Simulation summary

Crystal & System & Theory & Remark & Lower limit of log10 of the uptake rate on Cl-terminated SiGe over that on SiO2 (400 °C) & Lower limit of log10 of the uptake rate on Cl-terminated SiGe over that on SiO2 (500 °C) & Lower limit of log10 of the uptake rate on Cl-terminated SiGe over that on SiO2 (600 °C) & Upper limit of log10 of the uptake rate on Cl-terminated SiGe over that on SiO2 (400 °C) & Upper limit of log10 of the uptake rate on Cl-terminated SiGe over that on SiO2 (500 °C) & Upper limit of log10 of the uptake rate on Cl-terminated SiGe over that on SiO2 (600 °C) \\
\hline
Si0.5Ge0.5(100)-(2×1), with one Cl on each dimer atom versus amorphous SiO2 with 4.1 OH per nm² & initial uptake of GeH4 with no inhibitor, precursor gas at 10 Pa & transition-state theory on r2SCAN+rVV10 (no better than guessing on published processes) & this method missed its lab check on sticking probabilities; first steps on ideal surfaces, not a film's selectivity; one patch of a glass that a learned potential made; the limits are for a further step that takes 1 s or no time; the reference surface relaxed to a lower form; the slab has a lower form; this approach missed its lab check on selectivity & -5.3 & -6.3 & -7.2 & 1.5 & 1.4 & 1.3 \\